First-principles data

[GGA-PBEsol] Ga₂AlPAs₂ (space group P3m1), neutral Ga on the As site (next to 4 Ga), 24-atom supercell: average outward displacement of the defect's nearest neighbors = 0.013 Å, largest host-atom relaxation distance = 0.057 Å
[LDA] alpha-quartz GeO₂(0001) slab (space group P3₁21), d_slab = 9.4 Å: electron affinity (EA) = 5.37 eV